DFT results

Crystal & Symmetry & Case & Method & Remark & Result \\
\hline
Ti4Mo & No. 11 & (0 1 0) surface, 4.4 Å film & HSE06 & doubtful: it includes the strain energy of another functional's geometry & surface energy per unit area 1.9 J m-2 \\
PtAgCu2 & No. 123 & - & PET-OMat-S (machine-learned potential) & - & mean atomic volume 14 Å^3/atom \\
ordered Sn0.5Ge0.5 & No. 4 & (1 0 0) surface, 12.6 Å film, hydrogen-capped & HSE06 & - & computed Eg^dir 1.085 eV; surface energy referenced to the bulk and molecular H2 0.439 J m-2 \\
Zr6TiBi2 & No. 189 & - & HSEsol & - & near-Fermi-level density of states (DOS, window half-width ≈ 0.4 eV) 0.534 states/eV per atom; shear modulus (VRH average) 51.62 GPa; aggregate Young's modulus Y (VRH) 133.3 GPa; elastic tensor component C11 179.7 GPa; elastic tensor component C12 88.79 GPa; elastic tensor component C13 79.67 GPa \\